DFT results

intermetallic Th3Bi4 in I-43d; PBEsol, Reuss's bound at 300 K; Reuss-averaged bulk modulus at 300 K (PBEsol): 75 GPa
hafnium titanium oxide (HfTi2O) in Cmmm; PBEsol, Reuss's bound at 300 K; Reuss-averaged bulk modulus at 300 K (PBEsol): 155 GPa
CaZn in Pm-3m; PBEsol, Reuss's bound at 300 K; Reuss-averaged bulk modulus at 300 K (PBEsol): 34 GPa
anatase titanium dioxide in I41/amd; PBEsol, Reuss's bound at 300 K; Reuss-averaged bulk modulus at 300 K (PBEsol): 176 GPa; vs expt.: bulk modulus = 179 GPa (anatase, isothermal, high-pressure compression)
Lu2CSb in P63/mmc; PBEsol, Reuss's bound at 300 K; Reuss-averaged bulk modulus at 300 K (PBEsol): 94.4 GPa
SrNi2P4 in Fddd; PBEsol, Reuss's bound at 300 K; Reuss-averaged bulk modulus at 300 K (PBEsol): 107.2 GPa
beryllium aluminum boride (BeAlB) in F-43m; PBEsol, Reuss's bound at 300 K; Reuss-averaged bulk modulus at 300 K (PBEsol): 137 GPa
intermetallic TbTl7 in Fm-3m; PBEsol, Reuss's bound at 300 K; Reuss-averaged bulk modulus at 300 K (PBEsol): 41.7 GPa
Ho2CBi in P63/mmc; PBEsol, Reuss's bound at 300 K; Reuss-averaged bulk modulus at 300 K (PBEsol): 83.3 GPa
intermetallic YbAg5 in P63mc; PBEsol, Reuss's bound at 300 K; Reuss-averaged bulk modulus at 300 K (PBEsol): 83.5 GPa
AlB2-type LuB2 in P6/mmm; PBEsol, Reuss's bound at 300 K; Reuss-averaged bulk modulus at 300 K (PBEsol): 180.5 GPa
intermetallic Yb2Ag7 in Cmcm; PBEsol, Reuss's bound at 300 K; Reuss-averaged bulk modulus at 300 K (PBEsol): 79.1 GPa
LiHg2Cd in Cmcm; PBEsol, Reuss's bound at 300 K; Reuss-averaged bulk modulus at 300 K (PBEsol): 42 GPa
LiCsBrCl in P4/nmm; PBEsol, Reuss's bound at 300 K; Reuss-averaged bulk modulus at 300 K (PBEsol): 12.8 GPa
SmCd2 in P6/mmm; PBEsol, Reuss's bound at 300 K; Reuss-averaged bulk modulus at 300 K (PBEsol): 49 GPa
lutetium copper germanide (LuCuGe) in P63mc; PBEsol, Reuss's bound at 300 K; Reuss-averaged bulk modulus at 300 K (PBEsol): 99.4 GPa